Computed values

Within rev-vdW-DF2, the reaction MoHCp2* → MoH(Cp)* + (Cp)* on Mo(111) (remark: this method missed its lab check; an adsorbate's ring lies on the surface, and has nearly left its metal) is found to have an activation barrier from the adsorbed reactant of 0.34 eV.
Within HSE06 ΔSCF on r²SCAN+rVV10 geometries, a Si atom (in Cl2Si; bonded to 2 Cl, and to 3 N of the surface) of the adsorbed product of the step SiCl3* → SiCl2* + Cl* (earlier: Si2Cl6 dissociates at its bond to SiCl3; SiCl3 = trichlorosilyl) on bare β-Si3N4(0001) (coverage 0.67 per nm²) (remark: not checked against measurements; the surface is metastable, as it has a lower form; the product may have lower forms) is found to have a core-level Si 2p3/2 binding-energy shift (relative to Si bonded to 3 Cl and Si in gaseous Si2Cl6) of -0.11 eV.
the second intermediate in the aqueous cleavage of the Si-O bond of SiF3-OH by water (helped by H3PO4) (3 further explicit waters, etchant at 1 mol/L, associative path; at this point: adduct) was studied in B3LYP-D4/C-PCM, where its Si-O distance (bond to the leaving group) equals 1.677 Å.
The Mg$_\text{Al}$–Ga$_\text{Al}$ center in sapphire (Al$_2$O$_3$) (charge +1, spin 1, about C1 symmetry, nucleus: O with 4 Al at 1.88 to 2.05 Å, 7.2 Å from the atom with the most spin) was studied in PBEsol on HSE06 geometries (remark: the sign means little, as η is near 1), where its quadrupole coupling eQVzz/h of ¹⁷O equals -1.24 MHz.
an O dangling bond (backed by one Al and one H) near the interface of amorphous Al2O3 on monolayer WSe2 (0.9 Å into the amorphous Al2O3 from interface 2, total charge 0, reaction: O-H + H′2 → O-H′ + HH′) was studied in HISS (remark: one path at one site in one model; an end point may not be fully relaxed; more than one step, with one saddle converged; not checked against measurements), where its energy of the transition state relative to the neutral passivated site alone and H2 in the gas equals 2.27 eV.
Within r²SCAN, a Zn atom (bonded to 4 O and 1 H; to 4 O without the defect; 1.88 Å from the defect) at an O vacancy with one H 2.1 Å away (charge -1; as H on metal; the missing O was bonded to 1 Ga and 3 Zn; the metals nearest to the vacant site are Ga at 1.7 Å, Zn at 1.8 Å, Zn at 2.0 Å, Zn at 2.6 Å and Zn at 2.7 Å) in amorphous InGaZnO$_4$ cooled from the melt at 270 K/ps (remark: such values missed their lab check; a learned potential made the glass; it may ionize in a larger cell; metals trap two of the electrons, and in HSE06 such forms are almost never as stable as charge +1; includes a lasting rearrangement of the glass) is found to have a quadrupole coupling C_Q of ⁶⁷Zn of -21.2 MHz and a field-gradient asymmetry η of 0.56.
Within HSE, the Fe$_\text{Hf}$ defect in zircon-type HfSiO$_4$ (μ$_{tot}$(q = 0) = 6 μB, μ$_{tot}$(q = -1) = 5 μB) (remark: the spin is unsure) is found to have a transition level above valence band (0/-1) of 0.64 eV and a transition level below conduction band (0/-1) of 6.60 eV.
Within rev-vdW-DF2, CH$_3$CH(CH$_3$)CH$_3$* on Al-terminated D0₂₃ (tI16) ZrAl$_3$(110) (remark: this method missed its lab check on binding energies) is found to have a harmonic free energy of adsorption at 10 Pa (200 °C) of 0.72 eV, a harmonic free energy of adsorption at 10 Pa (300 °C) of 0.93 eV and a harmonic free energy of adsorption at 10 Pa (400 °C) of 1.14 eV.
An I atom (in I3Si; bonded to Si, and to Ti of the surface; one of 2 alike) of reacted SiI4 (split into I3Si (on Ti) and I (on Ti)) on bare TiN(100) (coverage 0.86 per nm²) was studied in RPBE ΔSCF on r²SCAN+rVV10 geometries (remark: its lab check passed, but had no case like this; other products may be lower), where its core-level I 3d5/2 binding energy (from the Fermi level, calibrated to one measured line) equals 620.22 eV.
Within optB88-vdW on rev-vdW-DF2 geometries, an ordered monolayer of the alcohol C12H26O (R-OH → RO* + H*, R = dodecyl, H* on a surface anion) on bare monoclinic ZrO2(001) (3.73 molecules per nm², 1 per cell) (remark: not checked against measurements; the surface may rebuild to a lower form) is found to have a reaction energy per molecule (from the uncoated surface and the gas, negative if favourable) of -3.31 eV.
Within r²SCAN+rVV10, the band of the antisymmetric deformation of CH3 bonded to N (12 modes per cell) at the reacting site after the step S-H* + Hf(NMe2)4 → S-Hf(NMe2)3* + HNMe2 on Ge(100)-2×1 saturated with one SH and one H per dimer (SH groups aligned on one side of the row) (supercell cross-section 1.3 nm²) (remark: the product may have lower forms) is found to have a harmonic wavenumber of the band's lowest mode of 1441 cm-1, a harmonic wavenumber of the band's highest mode of 1507 cm-1, a harmonic wavenumber (as seen by a field normal to the surface) of 1476 cm-1 and a harmonic wavenumber (as seen by a field parallel to the surface) of 1489 cm-1.
The Al$_\text{i}$ defect in ordered Mg$_{0.75}$Cd$_{0.25}$Te in P$\bar{4}$3m (ordered alloy) was studied in G0W0@r²SCAN + r²SCAN+rVV10 relaxation energies (remark: a lower state may be missing; spin-orbit coupling matters here, and is left out; an unsure finite-size correction; the host's gap may be too narrow; not converged with the cell's size; not checked against measurements), where its transition level above valence band (+3/+1) equals 1.36 eV.